| Formula | Case | Theory | Remark | Core-level Pt 4f7/2 binding energy (from the Fermi level, calibrated to one measured line) [eV] | Core-level Pt 4f7/2 binding-energy shift (relative to the substrate's own line) [eV] | Initial-state part of the Pt 4f7/2 shift (relative to the substrate's own line) [eV] | Final-state (screening) part of the Pt 4f7/2 shift (relative to the substrate's own line) [eV] |
|---|---|---|---|---|---|---|---|
| bare Pt(111) | surface Pt atom (bonded to H and 9 Pt; 0.1 Å above the adsorbate-free surface's top heavy atom; one of 3 alike) beside the adsorbed product of the step N2H4 → NHNH2* + H* (N2H4 dissociates at a bond to H), coverage 0.94 per nm² | r²SCAN ΔSCF on r²SCAN+rVV10 geometries | the program warned about the relaxation's electronic state; the product may have lower forms | 70.88 | -0.18 | -0.36 | 0.18 |